Computed values

Mo1 O6 W1 (No. 38), self-localized hole by r2SCAN => trapping energy 0.24 eV, height of the level above the top of the valence band 1.04 eV, lattice distortion energy 0.80 eV, hopping barrier 0.17 eV
Y(SeO3)F (P21/m), self-trapped hole by r2SCAN => trapping energy 0.65 eV, height of the level above the top of the valence band 1.78 eV, lattice distortion energy 1.13 eV, hopping barrier 0.12 eV
magnesium metaphosphate (MgP$_2$O$_6$) (No. 15), self-localized hole by r2SCAN => trapping energy 1.04 eV, height of the level above the top of the valence band 2.54 eV, lattice distortion energy 1.50 eV, hopping barrier 0.23 eV
Ga5 P3 Se3 (No. 25), self-localized hole by r2SCAN => trapping energy 0.03 eV, height of the level above the top of the valence band 0.32 eV, lattice distortion energy 0.29 eV
zinc gallium selenide (ZnGa$_2$Se$_4$) (No. 111), self-trapped electron polaron by r2SCAN (remark: no self-trapped carrier was found) => trapping energy 0.00 eV
Mg1 O6 Sr2 U1 (No. 14), self-trapped electron polaron by r2SCAN => trapping energy 0.83 eV, E$_c$ − E$_t$ 1.65 eV, lattice distortion energy 0.82 eV, hopping barrier 0.28 eV
Cu1 La1 S2 (No. 14), self-localized hole by r2SCAN (remark: no self-trapped carrier was found) => trapping energy 0.00 eV
barium magnesium tantalate (Ba$_3$MgTa$_2$O$_9$) (No. 164), self-localized hole by r2SCAN => trapping energy 0.50 eV, height of the level above the top of the valence band 1.68 eV, lattice distortion energy 1.18 eV, hopping barrier 0.16 eV
Bi3 La1 Te6 (No. 11), self-localized hole by r2SCAN+rVV10 (remark: no self-trapped carrier was found) => trapping energy 0.00 eV
As1 In3 Se3 (No. 8), self-trapped electron polaron by r2SCAN+rVV10 (remark: no self-trapped carrier was found) => trapping energy 0.00 eV
BaMoO3(SeO3) (P21/c), self-trapped electron by r2SCAN => trapping energy 0.66 eV, E$_c$ − E$_t$ 1.58 eV, lattice distortion energy 0.92 eV, hopping barrier 0.30 eV
Ag2 Cd1 S2 Se2 Sn1 (No. 42), self-localized hole by r2SCAN+rVV10 (remark: no self-trapped carrier was found) => trapping energy 0.00 eV
Ba3Hf2O7 (I4/mmm), self-trapped electron by r2SCAN (remark: no self-trapped carrier was found) => trapping energy 0.00 eV
P2 S8 Zn3 (No. 118), self-trapped electron polaron by r2SCAN => trapping energy 0.42 eV, E$_c$ − E$_t$ 1.70 eV, lattice distortion energy 1.28 eV, hopping barrier 0.41 eV
BaTe2 (I4/mcm), self-trapped electron by r2SCAN+rVV10 => trapping energy 0.01 eV, E$_c$ − E$_t$ 0.54 eV, lattice distortion energy 0.53 eV, hopping barrier 0.01 eV
Ba1 Mg2 Sb2 (No. 164), self-localized hole by r2SCAN+rVV10 (remark: no self-trapped carrier was found) => trapping energy 0.00 eV
Bi6Ti3TeO18 (P1), self-trapped electron by r2SCAN => trapping energy 0.41 eV, E$_c$ − E$_t$ 1.48 eV, lattice distortion energy 1.07 eV, hopping barrier 0.41 eV
KTP-type potassium germanyl phosphate, self-localized hole by r2SCAN => trapping energy 1.18 eV, height of the level above the top of the valence band 2.64 eV, lattice distortion energy 1.46 eV, hopping barrier 0.51 eV
C$_4$H$_8$Li$_2$O$_8$ (No. 2), self-trapped electron polaron by r2SCAN+rVV10 => trapping energy 1.24 eV, E$_c$ − E$_t$ 3.44 eV, lattice distortion energy 2.20 eV
β-strontium imide, self-localized hole by r2SCAN => trapping energy 0.10 eV, height of the level above the top of the valence band 0.90 eV, lattice distortion energy 0.80 eV, hopping barrier 0.03 eV
Ba1 F1 S1 (No. 12), self-trapped electron polaron by r2SCAN => trapping energy 1.67 eV, E$_c$ − E$_t$ 3.21 eV, lattice distortion energy 1.54 eV, hopping barrier 0.76 eV
Be2 Ge1 P4 Sn1 (No. 82), self-localized hole by r2SCAN (remark: no self-trapped carrier was found) => trapping energy 0.00 eV
Bi1 Rh1 S1 (No. 198), self-localized hole by r2SCAN (remark: no self-trapped carrier was found) => trapping energy 0.00 eV
C1 La1 O1 (No. 12), self-localized hole by r2SCAN => trapping energy 0.32 eV, height of the level above the top of the valence band 0.93 eV, lattice distortion energy 0.61 eV
C$_6$H$_6$N$_4$O$_3$Pb (No. 2), self-localized hole by r2SCAN+rVV10 => trapping energy 0.55 eV, height of the level above the top of the valence band 1.35 eV, lattice distortion energy 0.80 eV, hopping barrier 0.21 eV
Ag3 P6 Si3 Sn2 (No. 217), self-localized hole by r2SCAN (remark: no self-trapped carrier was found) => trapping energy 0.00 eV
Cu2 P7 (No. 12), self-trapped electron polaron by r2SCAN (remark: no self-trapped carrier was found) => trapping energy 0.00 eV
HgCd3S4 (P-43m), self-trapped electron by r2SCAN+rVV10 (remark: no self-trapped carrier was found) => trapping energy 0.00 eV
Ag2 Hg1 S2 Sn1 Te2 (No. 5), self-localized hole by r2SCAN+rVV10 (remark: no self-trapped carrier was found) => trapping energy 0.00 eV
Cu1 In1 Mg1 Te3 (No. 8), self-trapped electron polaron by r2SCAN+rVV10 (remark: no self-trapped carrier was found) => trapping energy 0.00 eV
As2 Ba1 Ge2 (No. 105), self-localized hole by r2SCAN+rVV10 (remark: no self-trapped carrier was found) => trapping energy 0.00 eV
S2 Sc2 Te1 (No. 71), self-localized hole by r2SCAN+rVV10 (remark: no self-trapped carrier was found) => trapping energy 0.00 eV